(11-20)-oriented As2 Ge2 K1 Na1 surface (space group P3m1), 7.6 Å slab by HSE03 → calculated band gap 0.9 eV
Ag7Cu3 (space group Amm2), (010) surface, 6.0 Å film by PBEsol → calculated band gap 0.0 eV